## AlEt3 adsorbed on bare α-quartz SiO2(0001), closed by siloxane bridges, coverage 0.70 per nm², intact
r2SCAN+rVV10 results
shortest nonbonded Al···O distance between adsorbate Al and surface O: 2.62 angstrom
largest Al-C bond length change, adsorbed minus free molecule: 0.010 angstrom